First-principles data

Compound, Space group, Method, Specific surface energy [J/m2]
lead pyroarsenate (010) surface, C2, DFT-r2SCAN, 0.22